1. the gas-phase ligand exchange RhCl(CO)2 + Ga(CH3)3 → Rh(CH3)(CO)2 + Ga(CH3)2Cl: collision-limit rate theory on PBE0-D3(BJ)//ωB97X-D3(BJ) (remark: not checked against measurements; no saddle was found, and the real rate may be far lower; the pair may be trapped as a complex) upper bound on log10(k∞/cm³ molecule⁻¹ s⁻¹) at 100 °C -9.6, upper bound on log10(k∞/cm³ molecule⁻¹ s⁻¹) at 200 °C -9.5, upper bound on log10(k∞/cm³ molecule⁻¹ s⁻¹) at 300 °C -9.5, upper bound on log10(k∞/cm³ molecule⁻¹ s⁻¹) at 400 °C -9.5
2. the gas-phase protolysis TaH3Cl2 + H2 → TaH4Cl + HCl: collision-limit rate theory on PBE0-D3(BJ)//ωB97X-D3(BJ) (remark: the same calculation in ωB97M-V missed its lab check on rates; no saddle was found, and the real rate may be far lower) upper bound on log10(k∞/cm³ molecule⁻¹ s⁻¹) at 100 °C -35.4, upper bound on log10(k∞/cm³ molecule⁻¹ s⁻¹) at 200 °C -29.5, upper bound on log10(k∞/cm³ molecule⁻¹ s⁻¹) at 300 °C -25.7, upper bound on log10(k∞/cm³ molecule⁻¹ s⁻¹) at 400 °C -23.0
3. the gas-phase protolysis Co(tmeda)Cl2 + (CH3)3CNH2 → Co((CH3)3CNH)(tmeda)Cl + HCl, tmeda: tetramethylethylenediamine: collision-limit rate theory on ωB97M-V//ωB97X-D3(BJ) (remark: this method missed its lab check on rates; no saddle was found, and the real rate may be far lower) upper bound on log10(k∞/cm³ molecule⁻¹ s⁻¹) at 100 °C -29.2, upper bound on log10(k∞/cm³ molecule⁻¹ s⁻¹) at 200 °C -25.4, upper bound on log10(k∞/cm³ molecule⁻¹ s⁻¹) at 300 °C -22.9, upper bound on log10(k∞/cm³ molecule⁻¹ s⁻¹) at 400 °C -21.1
4. the gas-phase ligand exchange HfH3I + AlH3 → HfH4 + AlH2I: collision-limit rate theory on r2SCAN-D4//ωB97X-D3(BJ) (remark: not checked against measurements; no saddle was found, and the real rate may be far lower; the pair may be trapped as a complex) upper bound on log10(k∞/cm³ molecule⁻¹ s⁻¹) at 100 °C -17.2, upper bound on log10(k∞/cm³ molecule⁻¹ s⁻¹) at 200 °C -15.5, upper bound on log10(k∞/cm³ molecule⁻¹ s⁻¹) at 300 °C -14.5, upper bound on log10(k∞/cm³ molecule⁻¹ s⁻¹) at 400 °C -13.7
5. gas-phase ligand exchange Hf(N(CH3)2)3Cp + Zn(C2H5)2 → Hf(N(CH3)2)2(C2H5)Cp + Zn(N(CH3)2)(C2H5): collision-limit rate theory on ωB97M-V//ωB97X-D3(BJ) (remark: not checked against measurements; no saddle was found, and the real rate may be far lower; one step's saddle wasn't found in DFT) upper bound on log10(k∞/cm³ molecule⁻¹ s⁻¹) at 100 °C -18.4, upper bound on log10(k∞/cm³ molecule⁻¹ s⁻¹) at 200 °C -16.4, upper bound on log10(k∞/cm³ molecule⁻¹ s⁻¹) at 300 °C -15.1, upper bound on log10(k∞/cm³ molecule⁻¹ s⁻¹) at 400 °C -14.2
6. gas-phase ligand exchange Ta((CH3)3CN)(N(CH3)2)3 + AlH(CH3)2 → TaH((CH3)3CN)(N(CH3)2)2 + Al(N(CH3)2)(CH3)2: collision-limit rate theory on r2SCAN-D4//ωB97X-D3(BJ) (remark: not checked against measurements; no saddle was found, and the real rate may be far lower; the pair may be trapped as a complex) upper bound on log10(k∞/cm³ molecule⁻¹ s⁻¹) at 100 °C -9.5, upper bound on log10(k∞/cm³ molecule⁻¹ s⁻¹) at 200 °C -9.5, upper bound on log10(k∞/cm³ molecule⁻¹ s⁻¹) at 300 °C -9.4, upper bound on log10(k∞/cm³ molecule⁻¹ s⁻¹) at 400 °C -9.4
7. gas-phase formation of Sn(CH3CH2O)Cl and HCl from SnCl2 and CH3CH2OH by protonolysis: collision-limit rate theory on PW6B95-D3(BJ)//ωB97X-D3(BJ) (remark: the same calculation in ωB97M-V missed its lab check on rates; no saddle was found, and the real rate may be far lower) upper bound on log10(k∞/cm³ molecule⁻¹ s⁻¹) at 100 °C -17.6, upper bound on log10(k∞/cm³ molecule⁻¹ s⁻¹) at 200 °C -16.1, upper bound on log10(k∞/cm³ molecule⁻¹ s⁻¹) at 300 °C -15.1, upper bound on log10(k∞/cm³ molecule⁻¹ s⁻¹) at 400 °C -14.4
8. the gas-phase abstraction Ir(acac)(CO)2 + F → Ir(CH3C(O)CHC(CH2)O)(CO)2 + HF, acac: acetylacetonate: collision theory for hard spheres 5 Å across (remark: not checked against measurements; no saddle was found, and the real rate may be far lower) upper bound on log10(k∞/cm³ molecule⁻¹ s⁻¹) at 100 °C -9.3, upper bound on log10(k∞/cm³ molecule⁻¹ s⁻¹) at 200 °C -9.2, upper bound on log10(k∞/cm³ molecule⁻¹ s⁻¹) at 300 °C -9.2, upper bound on log10(k∞/cm³ molecule⁻¹ s⁻¹) at 400 °C -9.2
9. the gas-phase protolysis Ni(tmeda)ClF + HF → Ni(tmeda)F2 + HCl, tmeda: tetramethylethylenediamine: collision-limit rate theory on ωB97M-V//ωB97X-D3(BJ) (remark: this method missed its lab check on rates; no saddle was found, and the real rate may be far lower) upper bound on log10(k∞/cm³ molecule⁻¹ s⁻¹) at 100 °C -17.4, upper bound on log10(k∞/cm³ molecule⁻¹ s⁻¹) at 200 °C -15.6, upper bound on log10(k∞/cm³ molecule⁻¹ s⁻¹) at 300 °C -14.5, upper bound on log10(k∞/cm³ molecule⁻¹ s⁻¹) at 400 °C -13.6
10. gas-phase oxidative addition CoCp(CO) + HBr → CoHCpBr(CO): collision-limit rate theory on PBE0-D3(BJ)//ωB97X-D3(BJ) (remark: the same calculation in ωB97M-V missed its lab check on rates; no saddle was found, and the real rate may be far lower; a species has a lower, rearranged form; needs a change of spin, so may be far slower; another path, which needs no crossing of spins, may set the rate; may be far slower at low pressure) log10 k (upper bound, k in cm³ molecule⁻¹ s⁻¹, singlet path, high-pressure limit, 100 °C) -9.5, log10 k (upper bound, k in cm³ molecule⁻¹ s⁻¹, singlet path, high-pressure limit, 200 °C) -9.5, log10 k (upper bound, k in cm³ molecule⁻¹ s⁻¹, singlet path, high-pressure limit, 300 °C) -9.5, log10 k (upper bound, k in cm³ molecule⁻¹ s⁻¹, singlet path, high-pressure limit, 400 °C) -9.6
11. gas-phase formation of Mo(OH)4 and HCl from Mo(OH)3Cl and H2O by protonolysis: collision-limit rate theory on CCSD(T)//ωB97X-D3(BJ) (remark: the same calculation in ωB97M-V missed its lab check on rates; no saddle was found, and the real rate may be far lower) upper bound on log10(k∞/cm³ molecule⁻¹ s⁻¹) at 100 °C -18.9, upper bound on log10(k∞/cm³ molecule⁻¹ s⁻¹) at 200 °C -16.7, upper bound on log10(k∞/cm³ molecule⁻¹ s⁻¹) at 300 °C -15.3, upper bound on log10(k∞/cm³ molecule⁻¹ s⁻¹) at 400 °C -14.2
12. metathesis reaction AlH2F + BH3 → AlH3 + BH2F in the gas phase: collision-limit rate theory on r2SCAN-D4//ωB97X-D3(BJ) (remark: not checked against measurements; no saddle was found, and the real rate may be far lower; the pair may be trapped as a complex) upper bound on log10(k∞/cm³ molecule⁻¹ s⁻¹) at 100 °C -14.7, upper bound on log10(k∞/cm³ molecule⁻¹ s⁻¹) at 200 °C -13.5, upper bound on log10(k∞/cm³ molecule⁻¹ s⁻¹) at 300 °C -12.7, upper bound on log10(k∞/cm³ molecule⁻¹ s⁻¹) at 400 °C -12.2
13. metathesis reaction In(C2H5)2Cl + Zn(C2H5)2 → In(C2H5)3 + Zn(C2H5)Cl in the gas phase: collision-limit rate theory on CCSD(T)//ωB97X-D3(BJ) (remark: not checked against measurements; no saddle was found, and the real rate may be far lower) upper bound on log10(k∞/cm³ molecule⁻¹ s⁻¹) at 100 °C -11.2, upper bound on log10(k∞/cm³ molecule⁻¹ s⁻¹) at 200 °C -11.0, upper bound on log10(k∞/cm³ molecule⁻¹ s⁻¹) at 300 °C -10.9, upper bound on log10(k∞/cm³ molecule⁻¹ s⁻¹) at 400 °C -10.8
14. gas-phase formation of Al(CH3O)2Cl and HCl from Al(CH3O)Cl2 and CH3OH by protonolysis: collision-limit rate theory on ωB97M-V//ωB97X-D3(BJ) (remark: this method missed its lab check on rates; no saddle was found, and the real rate may be far lower; the pair may be trapped as a complex) upper bound on log10(k∞/cm³ molecule⁻¹ s⁻¹) at 100 °C -13.4, upper bound on log10(k∞/cm³ molecule⁻¹ s⁻¹) at 200 °C -12.8, upper bound on log10(k∞/cm³ molecule⁻¹ s⁻¹) at 300 °C -12.4, upper bound on log10(k∞/cm³ molecule⁻¹ s⁻¹) at 400 °C -12.1
15. gas-phase formation of Rh(PH2)(CO)2 and HCl from RhCl(CO)2 and PH3 by protonolysis: collision-limit rate theory on r2SCAN-D4//ωB97X-D3(BJ) (remark: the same calculation in ωB97M-V missed its lab check on rates; no saddle was found, and the real rate may be far lower; the pair may be trapped as a complex) upper bound on log10(k∞/cm³ molecule⁻¹ s⁻¹) at 100 °C -14.8, upper bound on log10(k∞/cm³ molecule⁻¹ s⁻¹) at 200 °C -13.6, upper bound on log10(k∞/cm³ molecule⁻¹ s⁻¹) at 300 °C -12.9, upper bound on log10(k∞/cm³ molecule⁻¹ s⁻¹) at 400 °C -12.3
16. gas-phase formation of HfH3F and HF from HfH2F2 and H2 by protonolysis: collision-limit rate theory on r2SCAN-D4//ωB97X-D3(BJ) (remark: the same calculation in ωB97M-V missed its lab check on rates; no saddle was found, and the real rate may be far lower) upper bound on log10(k∞/cm³ molecule⁻¹ s⁻¹) at 100 °C -42.5, upper bound on log10(k∞/cm³ molecule⁻¹ s⁻¹) at 200 °C -35.3, upper bound on log10(k∞/cm³ molecule⁻¹ s⁻¹) at 300 °C -30.6, upper bound on log10(k∞/cm³ molecule⁻¹ s⁻¹) at 400 °C -27.3
17. gas-phase reaction between MoOCl4 and GeH3 yielding MoOCl3 and GeH3Cl by abstraction: collision theory for hard spheres 5 Å across (remark: not checked against measurements; no saddle was found, and the real rate may be far lower) upper bound on log10(k∞/cm³ molecule⁻¹ s⁻¹) at 100 °C -9.5, upper bound on log10(k∞/cm³ molecule⁻¹ s⁻¹) at 200 °C -9.5, upper bound on log10(k∞/cm³ molecule⁻¹ s⁻¹) at 300 °C -9.4, upper bound on log10(k∞/cm³ molecule⁻¹ s⁻¹) at 400 °C -9.4
18. gas-phase protolysis Cu(hfac)(cod) + CH3OH → Cu(CH3O)(cod) + Hhfac, Hhfac: hexafluoroacetylacetone (enol), cod: 1,5-cyclooctadiene, hfac: hexafluoroacetylacetonate: collision-limit rate theory on ωB97M-V//ωB97X-D3(BJ) (remark: this method missed its lab check on rates; no saddle was found, and the real rate may be far lower) upper bound on log10(k∞/cm³ molecule⁻¹ s⁻¹) at 100 °C -29.0, upper bound on log10(k∞/cm³ molecule⁻¹ s⁻¹) at 200 °C -24.5, upper bound on log10(k∞/cm³ molecule⁻¹ s⁻¹) at 300 °C -21.5, upper bound on log10(k∞/cm³ molecule⁻¹ s⁻¹) at 400 °C -19.5
19. metathesis reaction Ta(CH3O)5 + Zn(C2H5)2 → Ta(C2H5)(CH3O)4 + Zn(C2H5)(CH3O) in the gas phase: collision-limit rate theory on PW6B95-D3(BJ)//ωB97X-D3(BJ) (remark: not checked against measurements; no saddle was found, and the real rate may be far lower) upper bound on log10(k∞/cm³ molecule⁻¹ s⁻¹) at 100 °C -19.3, upper bound on log10(k∞/cm³ molecule⁻¹ s⁻¹) at 200 °C -17.1, upper bound on log10(k∞/cm³ molecule⁻¹ s⁻¹) at 300 °C -15.6, upper bound on log10(k∞/cm³ molecule⁻¹ s⁻¹) at 400 °C -14.5
20. the gas-phase protolysis W(CH3O)3Cl2 + CH3OH → W(CH3O)4Cl + HCl: collision-limit rate theory on r2SCAN-D4//ωB97X-D3(BJ) (remark: the same calculation in ωB97M-V missed its lab check on rates; no saddle was found, and the real rate may be far lower; a second search found a slower path, over a saddle; strong spin-orbit coupling is left out) upper bound on log10(k∞/cm³ molecule⁻¹ s⁻¹) at 100 °C -12.7, upper bound on log10(k∞/cm³ molecule⁻¹ s⁻¹) at 200 °C -12.2, upper bound on log10(k∞/cm³ molecule⁻¹ s⁻¹) at 300 °C -11.9, upper bound on log10(k∞/cm³ molecule⁻¹ s⁻¹) at 400 °C -11.7